Computed values

1. Ca3NbO4 (space group Pm-3m): PET-OMat-S (machine-learned potential) V/N 13 Å³/atom
2. VHfCN (space group P4/mmm, no. 123), biaxially strained by +2% in the (001) plane: MACE-MPA-0 (machine-learned potential) V/N 11 Å³/atom
3. ordered MgSe0.25Te0.75 (space group Cm, no. 8), biaxially strained by -1.5% in the (001) plane: DFT (PBE) V/N 32 Å³/atom
4. MgCo6Si4Ge2 (space group P3m1, no. 156): DFT (PBEsol) V/N 12 Å³/atom